{"formula": "SiO₂(101) surface (α-cristobalite) bearing 4.9 OH/nm² as single silanols", "case": "reaction O-AlMe(OiPr)* + H → O-AlMe* + iPrOH (ligand's removal by a hydrogen atom; following O-H* + AlMe2(OiPr) → O-AlMe(OiPr)* + CH4; the grafted Al is bonded to one O and one OH of the surface), 1.63 nm² supercell", "xc": "transition-state theory on RPBE//r2SCAN+rVV10", "remark": "not checked against measurements; the products lie above the transition state", "log10 of the rate in s⁻¹ per unoccupied site for gas-phase reactant at 1 Torr crossing the barrier at 100 °C": -7.5, "log10 of the rate in s⁻¹ per unoccupied site for gas-phase reactant at 1 Torr crossing the barrier at 200 °C": -4.9, "log10 of the rate in s⁻¹ per unoccupied site for gas-phase reactant at 1 Torr crossing the barrier at 300 °C": -3.1, "log10 of the rate in s⁻¹ per unoccupied site for gas-phase reactant at 1 Torr crossing the barrier at 400 °C": -1.9}
{"formula": "Si(111), with one H on each top Si atom", "case": "etch step (*Si)3SiH + H2O(g) → (*Si)3Si(OH) + H2(g) (H2O replacing H), 1.15 nm² cell", "xc": "transition-state theory on ωB97M-V//r2SCAN+rVV10", "remark": "r2SCAN+rVV10 missed its lab check on barriers", "base-10 logarithm of the forward rate per unoccupied site in s⁻¹, from the gas at 1 Torr, 25 °C": -22.8, "base-10 logarithm of the forward rate per unoccupied site in s⁻¹, from the gas at 1 Torr, 250 °C": -11.9, "base-10 logarithm of the forward rate per unoccupied site in s⁻¹, from the gas at 1 Torr, 600 °C": -6.0, "common logarithm of the elementary-step rate constant in s⁻¹ at 25 °C, referenced to the adsorbed state": -16.1}